| compound | symmetry | case | method | remark | result | lab value |
|---|---|---|---|---|---|---|
| SrSm2S2F4 | I4/mmm, tetragonal | - | r2SCAN+rVV10 | - | density 5.88 g/cm³; energy above competing phases 22 meV/atom | - |
| YGaN2 | Pmc2_1, orthorhombic | - | HSE06 hybrid DFT | - | net moment 0.00 μB/atom | - |
| LiNiNbO4 | P4_322, tetragonal | - | r2SCAN+U | - | volume 10.8 Å³/atom | - |
| PdPS | Pbcn | - | r2SCAN+rVV10 | - | shear modulus 33 GPa; Young's modulus 85 GPa | - |
| TbNiSi2 | Cmcm | - | r2SCAN meta-GGA | - | bulk modulus 132 GPa | - |
| HgNb2O6 | Pbcn | - | HSE06 hybrid DFT | - | calculated least direct gap 4.31 eV | - |
| NdSc3Zr4O14 | R-3m, rhombohedral | - | r2SCAN meta-GGA | - | bulk modulus 177 GPa | - |
| NbFeAl | Amm2 | - | r2SCAN meta-GGA | - | energy of the cheapest swap of two unlike atoms 0.07 eV | - |
| lithium niobate-type ZnGeO3 | - | - | r2SCAN meta-GGA | - | shear modulus 115 GPa; Young's modulus 295 GPa | - |
| BeZnSi2As4 | I-4, tetragonal | - | HSE06 hybrid DFT | - | calculated least direct gap 1.74 eV | - |
| CsDyZnTe3 | Cmcm, orthorhombic | - | HSE06 hybrid DFT | 4f levels left out | calculated least direct gap 2.09 eV; calculated band gap with spin-orbit coupling 1.83 eV | band gap = 2.12 eV (orthorhombic, approximate), band gap = 2.12 eV (approximate value) |
| Hf8Sn7O32N | Fmmm | - | r2SCANh | - | density 7.97 g/cm³; energy above competing phases 251 meV/atom | - |
| AlSiTe | R-3m, rhombohedral | - | HSE06 hybrid DFT | - | calculated least direct gap 1.98 eV; calculated band gap with spin-orbit coupling 1.61 eV | - |
| InTi8Nb8Sb7O48(110) slab | P1, triclinic | - | r2SCAN meta-GGA | - | surface energy 0.87 J/m2 | - |
| InTeS | P2_1/c, monoclinic | - | r2SCAN+rVV10 | - | shear modulus 9 GPa; Young's modulus 23 GPa | - |
| cubic BaZrO3 | - | fluorine in an interstitial position | the study of a defect (r2SCAN, against HSE06's band edges) | - | defect's formation energy in mid-gap, under the growth that favours it 2.05 eV; interstitial's formation energy in mid-gap, from its element -1.39 eV | - |